1. Cd5OS4 in I-4m2: DFT-r2SCAN lattice constant a 4.100 Å, lattice constant c 27.73 Å, density 5.032 g/cm³, mean distance to the nearest neighbour 2.453 Å
2. CrBaS2 in P4/nmm, biaxially strained by +3% in the (001) plane: r²SCAN+SOC magnetic moment 1.00 μB per atom
3. NiPd2Sc in P4/mmm, FM state: DFT (LDA) magnetic moment 0.00 μB per atom
4. α-VSr2O4 in I4/mmm, biaxially strained by +0.75% in the (001) plane: mBEEF magnetic moment 0.14 μB per atom
5. Sr2Ag2PtO2Se2 in I4/mmm: DFT-HSE06 (remark: doubtful) calculated band gap 0.52 eV
6. C6H9N3S2 in P2_1, biaxially strained by +1.5% in the (001) plane: DD-r²SCANH calculated band gap 4.21 eV
7. carbon ditelluride (CTe2) in Pbcn, biaxially strained by -1.2% in the (001) plane: HSE06+D3 volume 38.1 Å³ per atom
8. BaPdCl6 in R-3m: HSE06+D3 calculated smallest direct gap 1.936 eV
9. ordered CuAlSi0.5Ge0.5Se4 in C2: DFT-HSE06 calculated smallest direct gap 2.327 eV
10. Mg4RbPAs2 in P4/mmm: DFT-r2SCAN bulk modulus 31 GPa
11. Al3Au3Zr2Sc in Amm2: DFT-HSE06 volume 18.5 Å³ per atom
12. Nb2TaN3 in Immm: DFT (LDA) density of states within about 0.2 eV of the Fermi level 0.467 states/eV per atom
13. Mo3NbSe6Te2 in P3m1, biaxially strained by -0.8% in the (0001) plane: r²SCAN+D3(BJ) (remark: doubtful: the average over energy may be far from the value at the Fermi level itself, and can even change the other way) density of states within about 0.4 eV of the Fermi level 0.264 states/eV per atom
14. Hf2SnS4Se2 in P3m1, +1.5% biaxial strain in the (0001) plane, other dimensions held: rev-vdW-DF2 median energy of the optical transitions 4.023 eV, energy relative to the unstrained cell 4.705 meV/atom, mean in-plane stress, positive in tension 2.196 GPa
15. AsSbSeTe2 in R3m: B1WC (remark: doubtful) calculated band gap 0.44 eV
16. GaInO3 in Cmc2_1, biaxially strained by -1% in the (010) plane: LAK electron effective mass 0.27 electron masses